First-principles data

| Crystal | Case | Functional | Remark | Desorption energy of the gas-phase product [eV] |
|---|---|---|---|---|
| silicon (111) with a full monolayer of OH, one on each top-layer atom | etch step (*Si)3Si(OH) + HF(g) + HF(g) → (*Si)2SiF(OH) + *SiH + HF(g) (HF breaking the Si-Si back bond, with a second HF as the proton's relay), 1.15 nm² surface cell | r2SCAN+rVV10 | not checked against measurements; a better way to the gas may need less | 0.49 |
| β-Si3N4(0001) slab capped with 6.0 NH2/nm² and 6.0 NH/nm² | etch step (*N)2(*NH)SiCl + HCl(g) + H2O(g) → (*N)(*NH)SiCl2 + *NH + H2O(g) (HCl breaking the Si-N back bond (to *N), with H2O as the proton's relay), 1.50 nm² surface cell | HSE06-D3(BJ)//r2SCAN+rVV10 | not checked against measurements; a better way to the gas may need less | 0.46 |